Calculated properties

We ran r²SCAN + T-matrix on a cobalt dopant on a silicon site in 4H-SiC (4H, Si(h) site, q = +1) (remark: not checked against measurements; the defect's scattering is probably a little low; a weak resonance can come from the cell's size) and found that its resonant frequency of phonon–defect scattering is 6.6 THz.